{"formula": "Pt₅Ge", "sg": "C2/m", "xc": "LDA", "calculated bandgap energy [eV]": 0.00}
{"formula": "(201) CuCdGaS₃ surface", "sg": "C222₁", "xc": "r2SCAN", "E_surf [J/m^2]": 0.56}
{"formula": "In₆WO₁₂", "sg": "R-3", "case": "carriers: electrons", "xc": "HSE06 with spin-orbit coupling where it matters, at 300 K", "m*_DOS,e (HSE06) [m_0]": 0.28}
{"formula": "La4PS3", "sg": "I4/mmm", "xc": "r2SCAN+rVV10", "E_f [eV atom⁻¹]": -2.34}
{"formula": "Au2InGa", "sg": "P21/m", "case": "(012) surface", "xc": "r2SCAN", "E_surf [J/m^2]": 0.67}
{"formula": "(116) Ag₂CuSbSe₄ surface", "sg": "I-42m", "xc": "r2SCAN+rVV10", "remark": "perhaps lowered by a distortion", "E_surf [J/m^2]": 0.46}
{"formula": "Ag32Zr7TiSe32", "sg": "I-42m", "xc": "HSEsol", "calculated density [g/cm³]": 6.12, "decomposition energy (negative if stable) [meV/atom]": 20}
{"formula": "Ca8Zr3OsO16", "sg": "C2/m", "xc": "r2SCAN", "remark": "the magnetic order is undecided", "maximum local moment m_max [Bohr magnetons]": 0.99, "saturation magnetisation μ_0M_s [T]": 0.06, "ferromagnetic stabilization energy relative to the lowest competing magnetic order [meV per magnetic atom]": -1}
{"formula": "(201) TiTaC surface", "sg": "C2/m", "xc": "r2SCAN", "E_surf [J/m^2]": 2.66}
{"formula": "Fe₂Sn₁₃", "sg": "P-1", "xc": "r2SCAN", "B_0 [GPa]": 41}
{"formula": "Ru2Ge", "sg": "Pnma", "xc": "r2SCAN", "volume [A^3/atom]": 13.8}
{"formula": "Ti4Zn2O", "sg": "C2/m", "case": "(20-3) surface", "xc": "PBEsol", "work function [eV]": 3.78}
{"formula": "Ga₄V₂O₉", "sg": "C2/m", "xc": "r2SCAN+U", "E_f [eV atom⁻¹]": -2.29}
{"formula": "Sc₂Ge", "sg": "Pnma", "xc": "r2SCAN+rVV10", "volume [A^3/atom]": 19.9}
{"formula": "PdAu₄", "sg": "R-3m", "xc": "r2SCAN", "calculated bandgap energy [eV]": 0.00}
{"formula": "(0001) AlB2-type CaGa₂ surface", "xc": "BEEF-vdW, on RPBE's structures", "ΔE_ads of H* (DFT, BEEF-vdW) [eV]": -0.49}
{"formula": "LiSr₄B₃N₆", "sg": "Im-3m", "xc": "an estimate of Ce³⁺'s light (r2SCAN+U ΔSCF and a learned potential's force constants, scaled to measurement)", "estimated Ce³⁺ 5d→4f emission energy [eV]": 2.40}
{"formula": "(100) Sr₂Ru₃O₈ surface", "sg": "C2/m", "case": "slab: large", "xc": "RPBE", "DFT (RPBE) adsorption energy for H* [eV]": -0.322}
{"formula": "Zr₇NbN₈", "sg": "Fm-3m", "xc": "r2SCAN", "E_f [eV atom⁻¹]": -1.83}
{"formula": "Ca2BiO2(AsO4)", "sg": "Cmc21", "case": "neutral Bi vacancy, Bi-rich", "xc": "r2SCAN", "formation enthalpy [eV]": 6.63}
{"formula": "(001) double perovskite Sr₂MgUO₆ surface", "xc": "r2SCAN", "E_surf [J/m^2]": 1.11}
{"formula": "Zr₄Sb₃", "sg": "I-43d", "xc": "r2SCAN", "B_0 [GPa]": 111}
{"formula": "ZrRuSi", "sg": "P-62m", "xc": "r2SCAN", "calculated density [g/cm³]": 7.69, "decomposition energy (negative if stable) [meV/atom]": 8, "atomization energy per atom [eV atom⁻¹]": 6.54, "Fermi-level density of states [per eV per atom]": 0.43}
{"formula": "Mg7CoMo16O32", "sg": "I-42m", "xc": "r2SCAN+U", "calculated density [g/cm³]": 5.58, "decomposition energy (negative if stable) [meV/atom]": 1}